{"formula": "Cu2MgCe", "sg": "No. 194", "xc": "r²SCAN", "remark": "the magnetic order is undecided", "total magnetic moment per atom [Bohr magnetons per atom]": 0.00}
{"formula": "Zn2RuSc", "sg": "No. 225", "xc": "r²SCAN", "calculated density [g/cc]": 7.60, "energy relative to competing phases [meV atom⁻¹]": 165, "cohesive energy [eV/atom]": 3.58, "total DOS at the Fermi energy [per eV per atom]": 1.04}